{"formula": "amorphous In-Ga oxide (In:Ga = 1:2)", "case": "O atom (bonded to 1 In and 2 Ga at 1.91 to 2.10 Å), defect-free, quenched sample 3", "xc": "r2SCAN with semicore states", "remark": "such values missed their lab check; a learned potential made the glass", "C_Q(¹⁷O) [MHz]": 3.38}